[DFT-LDA] SbAs, (11-20) film, about 10 Å thick, with Bi for the outermost Sb: computed band gap = 0.00 eV
[DFT-LDA] Y4SeSTe4 (Imm2): hole mass (harmonic mean over directions) = 0.209 m_e, highest zone-centre vibration of the computed cell = 352.6 cm⁻¹, energy of mixing from Y2SeTe2 and Y2STe2 in the P-6m2 structure = -1.745 meV/atom
[r²SCAN] Nb2CN (R-3m), Zr substituting for Nb, 1 in 14: substitution energy = -1.23 eV
[RPBE] Nb6InSn (Pm-3), neutral In-on-Sn antisite, 32-atom cell, from the pure elements (remark: doubtful: it includes the strain energy of another functional's geometry): formation energy = 0.75 eV
[GGA-PBEsol] Ta2V3Mn (R-3m), neutral v_Ta, 24-site supercell: mean outward shift of the defect site's first shell of neighbours = -0.007 Å, largest shift of a host atom = 0.074 Å
[PW91] Al2In2PAs3 (Amm2): energy of mixing from In4PAs3 and Al4PAs3 in the Amm2 structure = 14.98 meV/atom
[r²SCAN] alpha-Co, (0001) surface, film thickness 6.0 Å: surface energy = 2.31 J/m²; vs experimental value: Co (β (HCP), P63/mmc): mean surface energy = 2.1 J/m²
[GGA-PBEsol] CoAgCu (P3m1), (11-20) surface, film thickness 6.6 Å (remark: not the ground state): work function = 4.45 eV
[rVV10] Pd2Se3S (P21), Bi_Se (site 3 of 3), with 16.7% bismuth: density of states within about 0.4 eV of the Fermi level = 0.448 states/eV per atom
[GGA-PBEsol] Rb4HCl3 (P4/mmm), (110) surface, film thickness 9.7 Å: electron affinity = 0.94 eV
[LDA+SOC] Ru, (0001) surface, film thickness 6.4 Å: computed band gap = 0.00 eV; vs experimental value: bulk Ru (hexagonal, P63/mmc): band gap = 0 eV (a metal, no gap)
[TPSS] B4 MgO, (10-10) surface, film thickness 8.6 Å (remark: doubtful: it includes the strain energy of another functional's geometry): surface energy = 1.31 J/m²; vs experimental value: MgO (Fm-3m): mean surface energy = 1.2 J/m² (approximate)
[HSEsol] MgMn3F8 (Immm): computed widest gap near the Fermi level = 4.767 eV, computed gap between filled and empty levels = 4.767 eV, largest spin moment on one atom = 4.648 μB
[PBE+D3(BJ)] 3R-WS2 (R3m), sheet, 5 layers: mean distance to the nearest neighbour = 2.408 Å, height between the outermost atoms = 27.39 Å, mean spacing of the layers = 6.058 Å
[rev-vdW-DF2] ZrSn2S3Se3 (Cm), sheet, 1 layer: computed band gap = 0.31 eV
[DFT-LDA] TiSSe (P63mc), free-standing 2D crystal, 3 ML: work function = 5.73 eV